First-principles data

We ran GGA-PBEsol on the band of the antisymmetric N-C stretch of CH3 bonded to N (the highest in wavenumber of 3 such; one mode per cell) at the reacting site after the step Hf-O-H* + SiH(NMe2)3 → Hf-O-SiH(NMe2)2* + HNMe2 (earlier: HfCl4 binds at O-H and loses Cl as HCl, then H2O replaces the grafted group's Cl with OH, releasing HCl (three times)) on SiO2(101) (α-cristobalite, 4.9 single silanols/nm²) (1.6 nm² cell) (remark: the product may have lower forms) and found that its average length of the bonds undergoing the stretching vibration is 1.448 angstrom.